First-principles data

r²SCAN gives LiUO2(BO3) (P21/c) an elastic constant (C11) of 74.1 GPa, an elastic constant (C12) of 45.5 GPa, an elastic constant (C13) of 41.5 GPa, an elastic constant (C22) of 121 GPa, an elastic constant (C23) of 38.7 GPa and an elastic constant (C33) of 219 GPa.
r²SCAN predicts that AlInScZr (P4mm) has a unscreened plasma energy of free electrons of 3.81 eV, a least unscreened plasma energy over polarisations of 2.59 eV, a lowest plasmon of 14.26 eV, a sunlight absorbed by an opaque piece of 46 %, a daylight through a 10 nm film of 27 % and a width of hyperbolic range of 0.00 eV.